{"formula": "Si₄₄N₆₂H₂₆ supercell representing amorphous SiN:H with 20 at% H", "case": "one NO molecule, at the bottleneck found in one amorphous cell, encircled by 9 Si and 9 N atoms, centered 1.69 Å from the closest unperturbed network atom, O and H making the closest contact at 1.93 Å", "xc": "rev-vdW-DF2 on r2SCAN+rVV10 geometries", "remark": "not checked against measurements; the glass is a bond-switching model; the search can miss sites where the gas takes an electron or reacts; for the intact gas, which may also react with the glass; a lower site may be missing", "migration energy Em (deepest site to the peak of the lowest-barrier path across the glass) [eV]": 1.06}
{"formula": "a-InGaZnO₄", "case": "one H2 molecule", "xc": "rev-vdW-DF2 on r2SCAN+rVV10 geometries", "remark": "not checked against measurements; a learned potential made the glass; for the intact gas, which may also react with the glass; in some cells the energy may include a settling of the glass, or a lower path may be missing, or the gas reacts beyond the saddle", "migration barrier from the lowest-energy site to the highest saddle point on the most favorable path through the glass, median across 5 simulation cells [eV]": 1.51}
{"formula": "a-Al₂SiO₅", "case": "one Ar atom, in the ring of 5 Al, 2 Si and 7 O forming one cell's limiting constriction, whose centre lies 1.48 Å from the nearest atom of the undistorted network, shortest contact 2.46 Å for Ar···O", "xc": "PBE0-D3(BJ) on r2SCAN+rVV10 geometries", "remark": "not checked against measurements; a learned potential made the glass; bonds of the glass change; counted from a lower form of the glass", "migration energy Em (deepest site to the peak of the lowest-barrier path across the glass) [eV]": 1.83}
{"formula": "Si₂₈B₆P₄O₇₅ glass (a borophosphosilicate with Si, B and P in the atomic proportions 14:3:2)", "case": "one NH3 molecule, bottleneck in one cell, ring of 8 Si + 3 B + 1 P + 12 O, center 2.08 Å from the closest atom of the pristine glass, closest contact d(H–O) = 1.91 Å", "xc": "PBE0-D3(BJ) on r2SCAN+rVV10 geometries", "remark": "not checked against measurements; the glass is a bond-switching model; a lower path may be missing; a structure isn't fully relaxed", "migration energy Em (deepest site to the peak of the lowest-barrier path across the glass) [eV]": 1.62}
{"formula": "a-TiSi₂O₆", "case": "one H2 molecule, in the ring of 2 Ti, 4 Si and 6 O forming one cell's limiting constriction, whose centre lies 1.94 Å from the nearest atom of the undistorted network, shortest contact 2.26 Å for H···O", "xc": "r2SCAN on r2SCAN+rVV10 geometries", "remark": "not checked against measurements; a learned potential made the glass; counted from a lower form of the glass", "migration energy Em (deepest site to the peak of the lowest-barrier path across the glass) [eV]": 0.47}
{"formula": "a-Ga₂O₃", "case": "one H2 molecule, diffusion bottleneck of a single cell, in an Ga4O4 ring, centered 1.98 Å from the closest atom of the guest-free glass, closest contact d(H–O) = 1.89 Å", "xc": "r2SCAN on r2SCAN+rVV10 geometries", "remark": "not checked against measurements; a learned potential made the glass; for the intact gas, which may also react with the glass; a lower site may be missing", "migration energy Em (deepest site to the peak of the lowest-barrier path across the glass) [eV]": 1.22}
{"formula": "methyl-terminated OSG (SiCOH) with Me/Si ≈ 0.33 (Si₃₀C₁₀O₅₅H₃₀ cell)", "case": "one N2 molecule", "xc": "r2SCAN+rVV10", "remark": "not checked against measurements; the glass is a bond-switching model; in some cells what the saddle joins is unconfirmed, or the top is approximate, as no saddle converged, or the barrier is only a lower bound for its path, or a structure isn't fully relaxed", "migration barrier from the lowest-energy site to the highest saddle point on the most favorable path through the glass, median across 5 simulation cells [eV]": 0.66, "migration energy Em including zero-point energy (highest point of the easiest path across the glass, relative to the most stable site, 5-cell median) [eV]": 0.69}
{"formula": "a-SiCN:H with 21 at.% H (modeled as Si₄₆N₃₂C₂₆H₂₈)", "case": "one Kr atom, at the bottleneck of one simulation cell, in a ring of 11 Si, 5 C and 6 N atoms, centered 1.73 Å from the nearest atom of the unperturbed glass, shortest contact Kr–H 2.34 Å", "xc": "rev-vdW-DF2 on r2SCAN+rVV10 geometries", "remark": "not checked against measurements; the glass is a bond-switching model; counted from a lower form of the glass", "migration energy Em (deepest site to the peak of the lowest-barrier path across the glass) [eV]": 1.42}